DFT results

Formula	System	Method	Length of the Mo-Si bond created by the reaction, measured in the product [angstrom]
Si(100)-(2×1) with one Si–NH2 and one Si–H per dimer and all Si–NH2 sites along the same edge of the row	reaction Si-H* + MoOCl4 → Si-MoOCl3* + HCl, 1.18 nm² cell	r2SCAN+rVV10	2.55